Ti2Pd2InBi [I-42d, #122], (211) slab, outermost layer Pd, subsurface TiBi and Pd and, on the other side, outermost layer TiIn, subsurface Pd and TiIn by DFT-r2SCAN => mean surface energy 1.34 J/m², mean tensile surface stress averaged over directions 0.5 N/m
rock-salt YS [Fm-3m], (110) surface, ending in half a plane of YS over YS by DFT-r2SCAN => work function 2.2 eV
Ba2HfSe2S2 [I4/mmm, #139], potassium on the barium site, at the defect's most favorable μ limit by r²SCAN+rVV10 with HSE06 band edges (remark: further charges may be stable) => formation energy with Fermi level at valence band top (charge +1) 1.79 eV, formation energy with Fermi level at valence band top (charge 0) 0.93 eV, formation energy with Fermi level at valence band top (charge -1) 1.12 eV
ordered BaSe0.5S0.5 [R-3m, #166], interstitial sulfur by r²SCAN+rVV10 with HSE06 band edges (remark: further charges may be stable) => transition level above valence band (+2/0) 0.34 eV, transition level below conduction band (+2/0) 2.56 eV, transition level above valence band (0/-2) 2.54 eV, transition level below conduction band (0/-2) 0.37 eV
rutile SnO2 [P42/mnm], In on Sn's site next to a vacancy of O by DFT-HSE06 => binding energy (positive if they attract) (In_Sn(-1) + v_O(+2) → In_Sn–v_O(+1)) 1.23 eV
4H-SiC, complex of aluminum on the silicon site and fluorine on the carbon site by DFT-HSE06 => metastable transition level above valence band (+2/+1) 1.59 eV, metastable transition level below conduction band (+2/+1) 1.55 eV, metastable transition level above valence band (+1/0) 1.36 eV, metastable transition level below conduction band (+1/0) 1.78 eV
PbSe2 [Pa-3, #205], lead vacancy, at the defect's most favorable μ limit by r²SCAN+rVV10 with HSE06 band edges (remark: further charges may be stable; From another starting structure this defect rearranged the whole cell, so a lower form exists, its energies are upper limits, and its levels may be wrong; Its formation energy is below zero at every Fermi level, so either the crystal takes up this defect in bulk, or a competing phase that would limit it isn't listed) => formation energy with Fermi level at valence band top (charge -2) -0.20 eV, formation energy with Fermi level at valence band top (charge -4) 0.44 eV
BiSe2 [C2/m, #12] by r²SCAN+rVV10 => volume 30 Å³/atom
SrPt4P6 [C2/c, #15], neutral platinum vacancy, under Pt-rich growth conditions, 4a site at x = 0, y = 0, z = 0 by DFT-r2SCAN => formation energy 2.6 eV
AgMnSnS4 [Imma, #74], (011) slab, outermost layer half a layer of Sn, subsurface Ag, from the bulk band edges by DFT-HSE06 => electron affinity 5.2 eV
Cu2SiSe3 [Cmc2_1, #36], (010) slab, outermost layer Cu2SiSe3, subsurface Cu2SiSe3, from the bulk band edges by DFT-r2SCAN => ionization energy 5.1 eV
monoclinic HfO2, carbon hopping between interstitial positions, q=-2 by DFT-r2SCAN (remark: this method missed its lab check) => migration barrier (within the (1 0 0) plane) 2.09 eV
YbAu2Si2 [I4/mmm, #139], (103) slab, outermost layer Au, subsurface Si by DFT-r2SCAN => tensile surface stress averaged over directions 1.0 N/m
Nb3Se4 [P6_3/m, #176] by DFT-r2SCAN => nearest neighbours (Nb–Se) 2.59 Å
PrAuIn [P-62m, #189], (11-21) slab, outermost layer 2 Au, subsurface 2 Pr and, on the other side, outermost layer AuIn, subsurface Pr by DFT-r2SCAN => mean surface energy 0.99 J/m², mean tensile surface stress averaged over directions 1.2 N/m
Sr3Au8Ge3 [Pnnm, #58], neutral strontium vacancy, 4g site at (0.01, 0.3, 0), under Sr-rich conditions by DFT-r2SCAN => unrelaxed formation energy 3.54 eV
CdGeO3 ilmenite [R-3, #148], (01-12) slab, outermost layer O, subsurface CdO, from the bulk band edges by DFT-r2SCAN => electron affinity 4.7 eV
MgRuO4 [P2/c, #13], (110) slab, outermost layer 4 O, subsurface Mg2Ru2 by DFT-r2SCAN => tensile surface stress averaged over directions -0.3 N/m
GaPSeS3 [P1, #1], fluorine on the sulfur site, Wyckoff position 1a (0.59, 0.66, 0.74) by r²SCAN with HSE06 band edges => transition level above valence band (+1/0) 1.45 eV, transition level below conduction band (+1/0) 1.69 eV, transition level above valence band (0/-1) 1.62 eV, transition level below conduction band (0/-1) 1.51 eV
Heusler Co2TiAl [Fm-3m], (100) surface, ending in half a plane of Co over TiAl by DFT-r2SCAN => surface energy 3.0 J/m2
CdAlAsSe [R3m], neutral As vacancy, As-rich by r²SCAN+rVV10 => unrelaxed formation energy 4.86 eV, change of net moment 1 μB
B-Ta2O5, phosphorus on the oxygen site, site (0.11, 0.45, 0.97), multiplicity 8, Wyckoff letter f by r²SCAN with HSE06 band edges (remark: further charges may be stable) => transition level above valence band (+3/-1) 3.63 eV, transition level below conduction band (+3/-1) 1.07 eV
Ta4Nb3 [R-3m, #166], (10-17) slab, outermost layer Ta4Nb3, subsurface Ta4Nb3 by DFT-r2SCAN => surface energy 2.4 J/m2
arsenopyrite (FeAsS), chlorine on the sulfur site by r²SCAN with HSE06 band edges => zero phonon line (hole capture at charge 0) 0.68 eV, relaxation energy (hole capture at charge 0) 0.15 eV, mean phonon energy (hole capture at charge 0) 37 meV, lower bound on the Huang Rhys factor (hole capture at charge 0) 4.2, classical barrier to nonradiative capture (hole capture at charge 0) 0.45 eV, emission peak if radiative (hole capture at charge 0) 0.52 eV
Sr3Co(CN)3 [P63/m], (0001) surface, ending in Sr3Co(CN)3 over Sr3Co(CN)3 by DFT-r2SCAN => surface energy 0.7 J/m2
Al4C2SeS [I-4, #82], hydrogen in an interstitial position, at the defect's most favorable μ limit by r²SCAN with HSE06 band edges => formation energy with Fermi level at valence band top (charge +1) -0.25 eV, formation energy with Fermi level at valence band top (charge -1) 3.49 eV
NiPtS4 [C2/m] by r²SCAN+rVV10 => exfoliation energy 21.6 meV/Å², exfoliation energy 74 meV/atom, layer ionisation energy 6.42 eV
YZr4O9 [P1, #1], (203) slab, outermost layer ZrO, subsurface O, from the bulk band edges by DFT-r2SCAN => electron affinity 2.2 eV
Ge3O4 [P4_2/mbc, #135], hydrogen in an interstitial position by DFT-HSE06 => transition level above valence band (+1/-1) 2.02 eV, transition level below conduction band (+1/-1) 1.16 eV
ZrTa3C4 [I4/mmm, #139], (100) slab, outermost layer ZrTa3C4, subsurface ZrTa3C4 by DFT-r2SCAN => tensile surface stress averaged over directions 3.9 N/m
SrNiF6 [R-3m, #166], (11-20) slab, outermost layer 2 F, subsurface SrNiF2, from the bulk band edges by r²SCAN+U => ionization energy 9.7 eV
CuAlTeSe [I-42d, #122], random alloy by DFT-HSE06 => theoretical band gap 2.1 eV